HSE06+MBD-FI (on r²SCAN+rVV10's structures) run on Bi2O2(TeO3) (Aem2), scheme: MBD-FI, parts: layers finished: HSE06+MBD-FI exfoliation energy = 27.35 meV Å⁻²
r2SCAN run on SrZrN2 (No. 166), neutral N vacancy (remark: unsure) finished: change in total supercell magnetisation on introducing a vacancy = 0.00 μ_B
r2SCAN run on Co2P (P-6) finished: bulk modulus K = 223 GPa
r2SCAN run on SmRh3Ge2 (Imma) (remark: 4f moments left out) finished: magnetic moment = 0.00 Bohr magnetons per atom